First-principles data

At the r²SCAN+rVV10 level, Ce-substituted ZrO₂ with the tetragonal P42/nmc structure and an Ce cation fraction of 12.5% (zero stress, one Zr₂₈Ce₄O₆₄ special quasirandom structure (SQS)) (remark: this method missed its lab check) shows a one third of the trace of the static dielectric tensor at fixed strain of 46.2, a lowest eigenvalue of the clamped static dielectric tensor of 20.8, a second-largest principal static permittivity at constant strain of 57.0 and a highest principal static relative permittivity at constant strain of 60.7.
According to LDA, monoclinic (P21/c) HfO2 with Ca on 3.12% of the cation sites and compensating vacancies on 1.56% of the O sites (stress-free, one quasi-random Hf31CaO63 cell) has a one third of the trace of the static dielectric tensor at fixed strain of 17.2, a lowest eigenvalue of the clamped static dielectric tensor of 14.2, a second-largest principal static permittivity at constant strain of 18.0 and a highest principal static relative permittivity at constant strain of 19.5.
According to r²SCAN+rVV10, P21/c Hf₀.₅Zr₀.₅O₂ with 3.12% of the cations replaced by Ba, charge-balanced by O vacancies at 1.56% site concentration (film constrained in plane to the (111) net of the polar phase, biaxially strained by +1%, own lowest-energy orientation, alloy modeled by one Zr₁₆Hf₁₅BaO₆₃ SQS) (remark: not checked against measurements) has a one third of the trace of the static dielectric tensor at fixed strain of 20.0, an ε⊥ at constant strain (long axis ≈55°, twofold axis ≈55° to the film normal, normal within the obtuse monoclinic angle) of 21.7, an average high-frequency dielectric constant ε∞ of 4.88, a lowest eigenvalue of the clamped static dielectric tensor of 17.6, a second-largest principal static permittivity at constant strain of 20.6 and a highest principal static relative permittivity at constant strain of 21.9.
According to r²SCAN+rVV10 with PBEsol's Born charges and ε∞, Hf-doped rutile TiO₂ (5 Hf replacing Ti in 8 formula units) (one quasi-random cell, stress-free, space group Imm2, the ideal rutile cell's axes a ≤ b, single domain at 0 K and fixed strain) (remark: this method missed its lab check; the cell is polar, so this may be a frozen ferroelectric's response; undoped rutile TiO2 comes out much too soft) has a mean static dielectric constant ε0 of 42.5, a static relative permittivity along the a axis of 39.2, a static permittivity εb of 39.2 and an εc(0) of 49.2.
At the r2SCAN level, tetragonal ZrO₂ in P42/nmc with La at 6.25% and Ga at 6.25% of the cation sites and O vacancies at 3.12% of the O sites for charge neutrality (zero stress, one Zr₂₈La₂Ga₂O₆₂ special quasirandom structure (SQS)) (remark: the same calculation in r2SCAN+rVV10 missed its lab check; the tetragonal cell is distorted, and is tetragonal only on average) shows a one third of the trace of the static dielectric tensor at fixed strain of 31.3, a lowest eigenvalue of the clamped static dielectric tensor of 26.8, a second-largest principal static permittivity at constant strain of 30.2 and a highest principal static relative permittivity at constant strain of 36.9.
According to r²SCAN+rVV10 with PBEsol's Born charges and ε∞, rutile TiO2 with 1 Ga for Ti and 1 Cl for O in 8 formula units (lowest arrangement found, stress-free, space group Cm, the ideal rutile cell's axes a ≤ b, single domain at 0 K and fixed strain) (remark: this method missed its lab check; the cell is polar, so this may be a frozen ferroelectric's response; undoped rutile TiO2 comes out much too soft) has a mean static dielectric constant ε0 of 74.5, a static relative permittivity along the a axis of 71.1, a static permittivity εb of 71.1 and an εc(0) of 81.3.
At the LDA level, polar orthorhombic (Pca21) HfO₂ with La on 3.12% of the cation sites and Nb on 3.12% of the cation sites (zero stress, one Hf₃₀LaNbO₆₄ special quasirandom structure (SQS)) shows a one third of the trace of the static dielectric tensor at fixed strain of 22.2, a static dielectric constant along the long a axis at fixed strain of 19.9, a κ along b (static, fixed strain) of 24.6 and a static dielectric constant along the polar c axis at fixed strain of 22.0.
According to r²SCAN+rVV10, Pca2₁ ZrO₂ ((101) thin film under -3% biaxial strain) (remark: not checked against measurements) has a one third of the trace of the static dielectric tensor at fixed strain of 23.7, a static relative permittivity εr along the film normal at constant strain of 25.7, an average high-frequency dielectric constant ε∞ of 5.08, a static dielectric constant along the long a axis at fixed strain of 20.7, a κ along b (static, fixed strain) of 23.1 and a static dielectric constant along the polar c axis at fixed strain of 27.3.
At the r2SCAN level, P21/c HfO₂ with 3.12% of the cations replaced by Ba, charge-balanced by O vacancies at 1.56% site concentration (film constrained in plane to the (001) net of the polar phase, biaxially strained by +2%, own lowest-energy orientation, alloy modeled by one Hf₃₁BaO₆₃ SQS) (remark: not checked against measurements) shows a one third of the trace of the static dielectric tensor at fixed strain of 18.0, a clamped static ε⊥ with the long axis and the twofold axis in-plane of 20.1, an average high-frequency dielectric constant ε∞ of 4.52, a lowest eigenvalue of the clamped static dielectric tensor of 15.3, a second-largest principal static permittivity at constant strain of 18.5 and a highest principal static relative permittivity at constant strain of 20.2.
According to HSE06, Si-doped, O-deficient polar orthorhombic Pca2_1 ZrO₂ with Si on 6.25% of cation sites and uncompensated vacancies on 1.56% of O sites (zero stress, one Zr₃₀Si₂O₆₃ special quasirandom structure (SQS)) (remark: not checked against measurements) has a one third of the trace of the static dielectric tensor at fixed strain of 24.8, an average high-frequency dielectric constant ε∞ of 4.73, a static dielectric constant along the long a axis at fixed strain of 19.6, a κ along b (static, fixed strain) of 27.0 and a static dielectric constant along the polar c axis at fixed strain of 27.9.
At the PBEsol level, Si-doped rutile TiO₂ (3 Si replacing Ti in 8 formula units) (one quasi-random cell, stress-free, space group P-1, the ideal rutile cell's axes a ≤ b, single domain at 0 K and fixed strain) (remark: the same calculation in r2SCAN+rVV10 missed its lab check; functionals give different space groups; undoped rutile TiO2 comes out much too soft) shows a mean static dielectric constant ε0 of 42.7, a static relative permittivity along the a axis of 44.4, a static permittivity εb of 46.3 and an εc(0) of 37.3.
According to r2SCAN, tetragonal (P42/nmc) Hf0.5Zr0.5O2 with Sr on 3.12% of the cation sites and compensating vacancies on 1.56% of the O sites (clamped to the polar phase's (001) plane at -3% biaxial strain, in its own lowest orientation, one quasi-random Zr16Hf15SrO63 cell) (remark: the same calculation in r2SCAN+rVV10 missed its lab check; the tetragonal cell is distorted, and is tetragonal only on average; the atoms moved further after the cell was relaxed, which leaves some stress) has a one third of the trace of the static dielectric tensor at fixed strain of 34.8, a total (electronic + ionic) out-of-plane dielectric constant at fixed strain, with the fourfold axis normal to the film of 21.1, a lowest eigenvalue of the clamped static dielectric tensor of 21.1, a second-largest principal static permittivity at constant strain of 39.5 and a highest principal static relative permittivity at constant strain of 43.8.
According to r2SCAN, polar orthorhombic Hf₀.₅Zr₀.₅O₂ with Ti substituting for 6.25% of the cations ((111) thin film under -3% biaxial strain, one quasirandom Hf₁₅Zr₁₅Ti₂O₆₄ supercell) (remark: not checked against measurements) has a one third of the trace of the static dielectric tensor at fixed strain of 23.7, a static relative permittivity εr along the film normal at constant strain of 26.1, an average high-frequency dielectric constant ε∞ of 5.02, a static dielectric constant along the long a axis at fixed strain of 20.5, a κ along b (static, fixed strain) of 25.0 and a static dielectric constant along the polar c axis at fixed strain of 25.7.
According to PBEsol, anatase-phase TiO₂ with 1 Mg substituted for Ti and 1 O atom removed in a cell of 12 formula units (lowest-energy configuration found, relaxed to zero stress, space group P1, parent anatase axes with a ≤ b, single domain at 0 K and constant strain) (remark: the same calculation in r2SCAN+rVV10 missed its lab check) has a mean static dielectric constant ε0 of 38.2, a static relative permittivity along the a axis of 45.5, a static permittivity εb of 45.1 and an εc(0) of 24.1.
According to r2SCAN, tetragonal (P42/nmc) HfO2 with Te on 6.25% of the cation sites (stress-free, one quasi-random Hf30Te2O64 cell) (remark: the same calculation in r2SCAN+rVV10 missed its lab check; the tetragonal cell is distorted, and is tetragonal only on average) has a one third of the trace of the static dielectric tensor at fixed strain of 36.8, a lowest eigenvalue of the clamped static dielectric tensor of 21.9, a second-largest principal static permittivity at constant strain of 38.8 and a highest principal static relative permittivity at constant strain of 49.9.
At the LDA level, yttrium- and titanium-doped Pca2_1 HfO₂ with the two dopants on 12.5% and 6.25% of the cation sites respectively and 3.12% of the O sites vacant for charge compensation (zero stress, one Hf₂₆Y₄Ti₂O₆₂ special quasirandom structure (SQS)) (remark: the polar phase is strongly distorted) shows a one third of the trace of the static dielectric tensor at fixed strain of 23.3, a static dielectric constant along the long a axis at fixed strain of 20.0, a κ along b (static, fixed strain) of 24.4 and a static dielectric constant along the polar c axis at fixed strain of 25.7.
According to LDA, rutile TiO₂ codoped with 1 In_Ti and 1 P_Ti per 8 f.u. (clamped single-domain crystal at 0 K, lowest-energy atomic arrangement found, optimized at zero stress, space group Cm, referred to ideal rutile axes a ≤ b) (remark: the same calculation in r2SCAN+rVV10 missed its lab check; the cell is polar, so this may be a frozen ferroelectric's response; undoped rutile TiO2 comes out much too soft) has a mean static dielectric constant ε0 of 91.0, a static relative permittivity along the a axis of 104, a static permittivity εb of 104 and an εc(0) of 64.7.
At the r²SCAN+rVV10 level, P21/c Hf₀.₅Zr₀.₅O₂ with 6.25% of the cations replaced by Lu, charge-balanced by O vacancies at 1.56% site concentration (film constrained in plane to the (001) net of the polar phase, biaxially strained by +2%, own lowest-energy orientation, alloy modeled by one Hf₁₅Zr₁₅Lu₂O₆₃ SQS) (remark: not checked against measurements) shows a one third of the trace of the static dielectric tensor at fixed strain of 18.1, a clamped static ε⊥ with the long axis and the twofold axis in-plane of 20.3, an average high-frequency dielectric constant ε∞ of 4.65, a lowest eigenvalue of the clamped static dielectric tensor of 15.5, a second-largest principal static permittivity at constant strain of 18.6 and a highest principal static relative permittivity at constant strain of 20.3.
At the PBEsol level, Ce-substituted Hf₀.₂₅Zr₀.₇₅O₂ with the tetragonal P42/nmc structure and an Ce cation fraction of 6.25% (zero stress, one Zr₂₃Hf₇Ce₂O₆₄ special quasirandom structure (SQS)) (remark: the same calculation in r2SCAN+rVV10 missed its lab check) shows a one third of the trace of the static dielectric tensor at fixed strain of 54.4, a lowest eigenvalue of the clamped static dielectric tensor of 21.0, a second-largest principal static permittivity at constant strain of 68.9 and a highest principal static relative permittivity at constant strain of 73.2.
At the r2SCAN level, monoclinic (P21/c) ZrO2 with Mg on 6.25% of the cation sites and compensating vacancies on 3.12% of the O sites (clamped to the polar phase's (001) plane at 0% biaxial strain, in its own lowest orientation, one quasi-random Zr30Mg2O62 cell) (remark: not checked against measurements) shows a one third of the trace of the static dielectric tensor at fixed strain of 19.2, a static permittivity normal to the film at fixed strain, with its long axis along the film's normal and its twofold axis in the film's plane of 16.6, an average high-frequency dielectric constant ε∞ of 4.72, a lowest eigenvalue of the clamped static dielectric tensor of 16.4, a second-largest principal static permittivity at constant strain of 20.3 and a highest principal static relative permittivity at constant strain of 20.8.
According to LDA, polar orthorhombic (Pca21) Hf₀.₅Zr₀.₅O₂ with Ge on 3.12% of the cation sites and Ti on 3.12% of the cation sites (zero stress, one Hf₁₅Zr₁₅GeTiO₆₄ special quasirandom structure (SQS)) has a one third of the trace of the static dielectric tensor at fixed strain of 24.4, a static dielectric constant along the long a axis at fixed strain of 20.8, a κ along b (static, fixed strain) of 26.9 and a static dielectric constant along the polar c axis at fixed strain of 25.3.
At the LDA level, polar orthorhombic (Pca21) ZrO₂ with Ba on 3.12% of the cation sites and Nb on 6.25% of the cation sites (zero stress, one Zr₂₉Nb₂BaO₆₄ special quasirandom structure (SQS)) shows a one third of the trace of the static dielectric tensor at fixed strain of 26.4, a static dielectric constant along the long a axis at fixed strain of 23.0, a κ along b (static, fixed strain) of 29.3 and a static dielectric constant along the polar c axis at fixed strain of 26.8.
According to LDA, tetragonal (P42/nmc) HfO2 with Lu on 3.12% of the cation sites and Ta on 3.12% of the cation sites (stress-free, one quasi-random Hf30LuTaO64 cell) (remark: the same calculation in r2SCAN+rVV10 missed its lab check; the cell is held, and may deform if free; functionals disagree widely) has a one third of the trace of the static dielectric tensor at fixed strain of 62.7, a lowest eigenvalue of the clamped static dielectric tensor of 18.9, a second-largest principal static permittivity at constant strain of 81.1 and a highest principal static relative permittivity at constant strain of 88.2.
At the r²SCAN+rVV10 level, polar orthorhombic (Pca21) ZrO2 with Ta on 3.12% of the cation sites and N on 1.56% of the anion sites (stress-free, one quasi-random Zr31TaO63N cell) shows a one third of the trace of the static dielectric tensor at fixed strain of 25.4, a static dielectric constant along the long a axis at fixed strain of 21.5, a κ along b (static, fixed strain) of 27.2 and a static dielectric constant along the polar c axis at fixed strain of 27.4.
At the LDA level, polar orthorhombic (Pca21) Hf₀.₅Zr₀.₅O₂ with Cr on 18.8% of the cation sites and compensating vacancies on 4.69% of the O sites (zero stress, one Hf₁₃Zr₁₃Cr₆O₆₁ special quasirandom structure (SQS)) shows a one third of the trace of the static dielectric tensor at fixed strain of 23.3, a static dielectric constant along the long a axis at fixed strain of 20.5, a κ along b (static, fixed strain) of 24.1 and a static dielectric constant along the polar c axis at fixed strain of 25.3.
At the PBEsol level, tetragonal (P42/nmc) Hf0.5Zr0.5O2 with S on 6.25% of the anion sites (zero stress, one Hf₁₆Zr₁₆O₆₀S₄ special quasirandom structure (SQS)) (remark: the same calculation in r2SCAN+rVV10 missed its lab check; the tetragonal cell is distorted, and is tetragonal only on average) shows a one third of the trace of the static dielectric tensor at fixed strain of 36.6, a lowest eigenvalue of the clamped static dielectric tensor of 21.6, a second-largest principal static permittivity at constant strain of 37.5 and a highest principal static relative permittivity at constant strain of 50.8.
According to r²SCAN+rVV10 with PBEsol's Born charges and ε∞, anatase TiO2 with 5 Zr for Ti in 8 formula units (one quasi-random cell, stress-free, space group P2, the ideal anatase cell's axes a ≤ b, single domain at 0 K and fixed strain) (remark: this method missed its lab check) has a mean static dielectric constant ε0 of 24.4, a static relative permittivity along the a axis of 27.3, a static permittivity εb of 27.3 and an εc(0) of 18.4.
At the HSE06 level, monoclinic (P21/c) ZrO2 with Li on 6.25% of the cation sites and compensating vacancies on 4.69% of the O sites (stress-free, one quasi-random Zr30Li2O61 cell) shows a one third of the trace of the static dielectric tensor at fixed strain of 18.5, a lowest eigenvalue of the clamped static dielectric tensor of 16.2, a second-largest principal static permittivity at constant strain of 19.3 and a highest principal static relative permittivity at constant strain of 20.0.
At the r²SCAN+rVV10 level, tetragonal ZrO₂ in P42/nmc with Y at 6.25% and Ti at 3.12% of the cation sites and O vacancies at 1.56% of the O sites for charge neutrality (zero stress, one Zr₂₉Y₂TiO₆₃ special quasirandom structure (SQS)) (remark: this method missed its lab check) shows a one third of the trace of the static dielectric tensor at fixed strain of 37.6, a lowest eigenvalue of the clamped static dielectric tensor of 21.5, a second-largest principal static permittivity at constant strain of 41.9 and a highest principal static relative permittivity at constant strain of 49.3.
At the LDA level, Si-doped t-HfO₂ (P42/nmc) with 6.25% cation substitution and 1.56% of O sites vacant, the vacancies left uncompensated (zero stress, one Hf₃₀Si₂O₆₃ special quasirandom structure (SQS)) (remark: the same calculation in r2SCAN+rVV10 missed its lab check; the tetragonal cell is distorted, and is tetragonal only on average) shows a one third of the trace of the static dielectric tensor at fixed strain of 40.9, a lowest eigenvalue of the clamped static dielectric tensor of 20.1, a second-largest principal static permittivity at constant strain of 44.2 and a highest principal static relative permittivity at constant strain of 58.4.
At the r2SCAN level, P21/c ZrO₂ with 3.12% of the cations replaced by Mg, charge-balanced by O vacancies at 1.56% site concentration (film constrained in plane to the (001) net of the polar phase, biaxially strained by -1%, own lowest-energy orientation, alloy modeled by one Zr₃₁MgO₆₃ SQS) (remark: not checked against measurements) shows a one third of the trace of the static dielectric tensor at fixed strain of 19.1, a static permittivity normal to the film at fixed strain, with its long axis along the film's normal and its twofold axis in the film's plane of 16.4, an average high-frequency dielectric constant ε∞ of 4.80, a lowest eigenvalue of the clamped static dielectric tensor of 16.1, a second-largest principal static permittivity at constant strain of 20.4 and a highest principal static relative permittivity at constant strain of 20.8.
At the r²SCAN+rVV10 with PBEsol's Born charges and ε∞ level, a B1-MgO/B1-BeO (111) superlattice (cation planes per layer: 5/1, cell: stress-free, space group: C2/m, axes: pseudocubic a ≤ b ≤ c, T: 0 K, single domain, constant strain) (remark: not checked against measurements; r2SCAN+rVV10 misses the rise in permittivity seen in real (Be,Mg)O films) shows a mean static dielectric constant ε0 of 9.68, a zero-frequency relative permittivity along the layer normal of 8.76, a static relative permittivity along the a axis of 9.08, a static permittivity εb of 9.22 and an εc(0) of 10.7.